Computed values

Task: estimate the DFT-PBEsol result for antisite disorder in Ni1 Si1 (Pnma) (long-range atomic order 0.75, ordered limit 1, random limit 0) (remark: the lattice partly rebuilt itself on relaxing; a cell changed shape, which a film might not allow; not fully relaxed).
Answer: typical spacing from one nickel atom to the closest other nickel atom 2.50 Å, typical shortest Ni–Si distance for each Ni atom 2.26 Å and typical spacing from one silicon atom to the closest other silicon atom 2.58 Å

Q: What does DFT-PBEsol give for randomly placed Si vacancies in NiSi2 (Fm-3m) (12.1 per 100 lattice sites, or 18% of the Si sites) (remark: not fully relaxed)?
A: The typical spacing from one nickel atom to the closest other nickel atom is 3.45 Å, the typical shortest Ni–Si distance for each Ni atom is 2.26 Å and the typical spacing from one silicon atom to the closest other silicon atom is 2.57 Å.

Task: estimate the DFT-PBEsol result for randomly placed Al vacancies in Ni2Al3 (P-3m1) (3.0 per 100 lattice sites, or 5% of the Al sites).
Answer: typical spacing from one nickel atom to the closest other nickel atom 2.67 Å, typical shortest Ni–Al distance for each Ni atom 2.40 Å and typical spacing from one aluminum atom to the closest other aluminum atom 2.71 Å